formula; space group; system; method; remark; result
isolated Cr⁰–Cu⁰ atom pair; -; interaction energy as a fraction of the bare internuclear repulsion, lowest state identified; scalar-relativistic r2SCAN; not checked against measurements; "screening function at an interatomic distance of 1.2 Å 0.00345; screening function at an interatomic distance of 1.3 Å 0.00230; screening function at an interatomic distance of 1.4 Å 0.00152; screening function at an interatomic distance of 1.5 Å 0.000973; screening function at an interatomic distance of 1.6 Å 0.000579; screening function at an interatomic distance of 1.8 Å 8.13e-05"
a-GaZnO (Ga:Zn = 1:2); -; O atom (bonded to 1 Ga and 3 Zn at 1.86 to 2.21 Å), sample 2, generated by quenching, no defect introduced; DFT (r2SCAN); "such values missed their lab check; a learned potential made the glass"; "C_Q (e²qQ/h) of ¹⁷O 1.82 MHz; η (EFG) 0.84"
wurtzite ZnO; P63mc; Sn on Zn's site next to interstitial H, charge +1, atom: Sn with 3 O at 2.09 to 2.10 Å, part of the defect; HSE06 ΔSCF on r2SCAN geometries; such values missed their lab check, which had only other elements; Sn 3d core-level shift with respect to Sn_Zn in the +2 charge state -1.93 eV
the aqueous cleavage of the Si-C bond of Si(OH)3-CH2SiH3 (a cluster model of SiC or SiCO) by HF2⁻; -; 6 further explicit waters, etchant at 1 mol/L, associative path; ωB97M-V/SMD//B3LYP-D4; this method missed its lab check; "gas-phase electronic contribution to the activation free energy at 25 °C 48.6 kJ mol⁻¹; ΔΔG‡_solv (continuum model, 25 °C) 50.5 kJ mol⁻¹; zero-point energy contribution to the Gibbs free energy of activation at 25 °C -0.4 kJ mol⁻¹; thermal enthalpy contribution to the Gibbs free energy of activation at 25 °C 0.8 kJ mol⁻¹; entropic contribution (−TΔS‡) to the Gibbs free energy of activation at 25 °C 51.5 kJ mol⁻¹"
pristine Ru(0001); -; "surface Ru atom (bonded to H and 9 Ru; level with the adsorbate-free surface's top heavy atom; one of 2 alike) beside reacted SiH2 (split into SiH (on Ru) and H (on Ru)), surface coverage 0.99 nm⁻²"; PBEsol ΔSCF on r2SCAN+rVV10 geometries; "its lab check passed, but had no case like this; other products may be lower"; "BE(Ru 3d5/2) relative to the Fermi edge with single-line experimental calibration 279.69 eV; Ru 3d5/2 CLS relative to the substrate component -0.30 eV"
clean Si₀.₅Ge₀.₅(100) with the p(2×2) buckled-dimer reconstruction; -; recoil ejection of Ge from the surface, kick 25° from the outward normal at a random open azimuth to the Ge atom, which has 2 Ge-Ge and 1 Ge-Si bonds to the surface and is outermost, 1.22 nm² cell at 0 K, one trajectory after a recoil of 6.7 eV; r2SCAN molecular dynamics; -; "upward displacement of the Ge atom at 13.9 fs 0.52 angstrom; upward displacement of the Ge atom at 28.49 fs 1.00 angstrom; upward displacement of the Ge atom at 49.69 fs 1.55 angstrom; upward displacement of the Ge atom at 76.74 fs 2.06 angstrom; upward displacement of the Ge atom at 108.53 fs 2.50 angstrom; upward displacement of the Ge atom at 160.21 fs 3.01 angstrom"
substitutional Cu on Si sites at the (112)[11̄0] symmetric tilt grain boundary of C11b-WSi₂; -; solute at the Si site with the most free volume, 1 atom per 0.82 nm²; DFT (r2SCAN); not checked against measurements; segregation energy relative to a substitutional site in bulk WSi₂ (negative = favorable segregation) -0.21 eV
overlayer of O atoms on ε-TaN(101̄1) (N termination); -; slab cell with a surface area of 1.12 nm²; rev-vdW-DF2; "the surface itself rearranges; the thin slab's top layer has slid"; "work function at a coverage of 12.5 per nm² 6.23 eV; mean Bader charge per adsorbate at 12.5 per nm² -1.06 e"
reaction WH2Cp2* → WH2(Cp)* + (Cp)* on W(110); -; -; rev-vdW-DF2; "the barrier may be too low, as DFT didn't follow the whole path; the barrier may be far too high, as the path may not begin at the reactant's lowest pose; it probably has a faster way to split"; "length of the breaking W-C bond in the transition state 2.75 angstrom; imaginary frequency of the transition state (magnitude, rigid slab) 48 cm⁻¹; net adsorbate charge at the transition state from Bader analysis -1.64 e; ZPE correction to Ea,fwd -0.04 eV"
interstitial O at the tetragonal MoSi₂(110)/N-terminated TiN(111) interface; -; solute coverage 1 atom per 0.71 nm², 4:9 coincidence cell, 0.1° rotation, TiN strained 0.9% and 0.6%; RPBE; "the same calculation in r2SCAN missed its lab check; an idealized interface, with no sites tried inside the TiN; the fracture surfaces are metastable"; effect of solute on work of separation, per solute atom, Rice-Wang (positive = cohesion-enhancing, negative = embrittling), TiN-side fracture surface carrying the solute 1.03 eV
Ir(111) at a terrace loading of 1.0 O/nm²; -; etch step *IrO2 + *O → IrO3(g) (the Ir is an adatom, and takes O from the terrace), 1.02 nm² slab cell; rev-vdW-DF2//r2SCAN+rVV10; "not checked against measurements; a higher saddle may lie on the way"; "reaction barrier 1.01 eV; barrier for the reverse step, starting from the adsorbed products 0.10 eV"
a-InGaO (In:Ga = 3:1); -; "O atom (bonded to 4 In; 3.44 Å from the defect) at an O vacancy (charge +2; the missing O was bonded to 3 In; nearest metals In at 2.3 Å, In at 2.5 Å, In at 2.6 Å, In at 2.6 Å and Ga at 3.5 Å)"; HSE06 on r2SCAN geometries; "such values missed their lab check; a learned potential made the glass"; C_Q (e²qQ/h) of ¹⁷O 2.02 MHz